Simulation summary

| Formula | Symmetry | Case | Theory | Remark | Result | experiment |
|---|---|---|---|---|---|---|
| rock-salt barium telluride | Fm$\bar{3}$m, cubic | uniaxially strained by +2.4% along [001], zero transverse strain | PBE | - | mean NN distance 3.544 Å; shortest center-to-vertex distance in the Ba coordination polyhedron 3.544 Å; distance from barium to the furthest atom in its first coordination sphere 3.630 Å | - |
| α-SnO | P4/nmm | +0.5% biaxial strain in the (001) plane | r2SCAN+rVV10 | doubtful: the gap is so narrow that the bands may be crossed or inverted | calculated band gap 0.1 eV | unstrained SnO (P4/nmm): band gap 0.7 eV (indirect, approximate) |
| N$_5$Nb$_3$Ti$_2$ | R$\bar{3}$m, rhombohedral | pressure: 20 GPa | PBE | - | density of electronic states g(E) within roughly 0.2 eV on either side of the Fermi level 0.434 states/eV per atom | - |
| C$_2$SiZr | P6$_3$mc, hexagonal | +3% (0001) biaxial strain | HSE06 | - | calculated minimum direct band gap 1.733 eV | - |
| Co$_2$Si$_3$TaZr$_2$ | Cmc2$_1$, orthorhombic | +1.6% (001) biaxial strain | PET-OMat-S (machine-learned potential) | - | strain energy 7.699 meV/atom; mean in-plane stress σ$_∥$ (positive = tensile) 5.091 GPa | - |
| Cu$_2$H$_6$Li | P321, trigonal | lattice fixed to that of LiAg$_2$H$_6$ | PBEsol | - | density of electronic states g(E) within roughly 0.2 eV on either side of the Fermi level 0.120 states/eV per atom | - |
| Al$_4$GaN$_6$Y | Cm, monoclinic | +1.5% (100) biaxial strain | PBEsol | doubtful | hole eff. mass (directional harmonic avg.) 1.694 m0 | - |
| CuGa$_2$Gd | Cmmm, orthorhombic | - | WC | - | net spin moment 1.8 μB per atom | - |